{"formula": "ordered Sn0.2Si0.8C", "sg": "R3m", "case": "aluminum atom occupying a silicon lattice site (Al_Si) (site 4 of 4), 1 in 16", "xc": "PET-OMat-S (machine-learned potential)", "energy of substitution [eV]": 0.96}
{"formula": "LaYScTl9", "sg": "P3m1", "xc": "LAK", "DOS near EF (about ±0.4 eV) [states/eV per atom]": 0.493}